Computed values

crystal; symmetry; method; result
Sc6RhO12; R-3, rhombohedral; r2SCAN shifted to the HSE06 gap; "real part of the refractive index at 589 nm with the electric field perpendicular to c 2.55; refractive index n_c at 589 nm 2.19"
CaPdGa11; C2/m; r2SCAN; "CIE L* 91; colour parameter a* 0.00; CIE b* 0.00; chroma C* 0.00"
NiPdPt2O6; Cmmm; r2SCAN+U; "11 component of the elastic stiffness tensor in Voigt notation 359 GPa; 12 component of the elastic stiffness tensor in Voigt notation 154 GPa; 13 component of the elastic stiffness tensor in Voigt notation 123 GPa; 22 component of the elastic stiffness tensor in Voigt notation 368 GPa; 23 component of the elastic stiffness tensor in Voigt notation 155 GPa; 33 component of the elastic stiffness tensor in Voigt notation 373 GPa"
Ba2AuBi2; C2/m, monoclinic; r2SCAN+rVV10; "Im ε_inter at ħω = 3 eV 9.8; Im ε_inter at ħω = 5 eV 6.9"